Calculated properties

When a Sn_{Te}^0 center in SnCdSeTe (space group R3m) (28-site supercell, all Δμ = 0 relative to the elemental phases) is calculated with PET-OMAD-S (machine-learned potential), the formation energy is 1.32 eV. When a (010) slab of AlB2N3 (space group Cm) (film thickness 4.0 Å) is calculated with PET-MAD-S 1.6 (machine-learned potential), the surface energy γ is 2.22 J/m^2. We ran PW91 on Ti2AuCu (space group P4mm) and found that its calculated band gap is 0.00 eV. We ran DFT-PBEsol on Mg2HfSnO6 (space group R3) and found that its orientationally averaged electronic relative permittivity ε_r,∞ is 4.027, its polarization-averaged long-wavelength refractive index is 2.007 and its refractive index difference n_e − n_o is -0.018. We ran PBE+D3(BJ) on a sheet of ordered In0.5Ga0.5Se (space group P3m1) (2 ML) and found that its cleavage energy E_cl is 0.33 J/m^2. When the (110) surface of rutile GeO2 (space group P42/mnm) (9.4 Å film) is calculated with DFT-PBEsol, the electron affinity χ is 6.30 eV. When Co2IrPtNi4Si8 (space group Pm) is calculated with GFN1-xTB (tight binding) (remark: doubtful: it relaxed to a cell whose proportions differ from the given one's by over 8%), the v_t (polycrystal) is 2.635 km s⁻¹ and the Debye characteristic temperature from elastic data is 365.7 K. When a (10-10) slab of Mn3Ni6InGa2 (space group P-3m1) (film thickness 10.8 Å) is calculated with PET-OMat-S (machine-learned potential), the surface energy γ is 1.73 J/m^2. We ran DFT-PBE on Ga substituting for Si in α-quartz SiO2 (space group P3221) (1 in 9) and found that its length of lattice vector a is 5.131 angstrom, its c-axis length is 5.552 angstrom, its mean dopant-site bond length (CN = 4) is 1.829 angstrom and its change in cell volume per atom is 3.618 %. We ran MACE-MPA-0 (machine-learned potential) on a neutral Zr vacancy in a sheet of ZrS2 (36-atom cell, Zr-rich) and found that its formation energy is 6.54 eV. When Li2Nb2N3F3 (space group C2) is calculated with DFT-PBEsol, the length of lattice vector a is 9.282 angstrom, the unit-cell parameter b is 5.327 angstrom, the c-axis length is 5.671 angstrom, the volumetric mass density is 4.264 g/cm^3, the average nearest-neighbor distance is 1.894 angstrom and the conventional unit cell angle β is 123.9 deg. We ran r2SCAN+rVV10 on a V_{Te}^0 center (site 1 of 7) in GeGa2Sb2Te7 (space group P3m1) (supercell size: 36 atoms) (remark: doubtful: the average over energy may be far from the value at the Fermi level itself, and can even change the other way) and found that its DOS near E_F (about ±0.4 eV) is 0.299 states/eV per atom.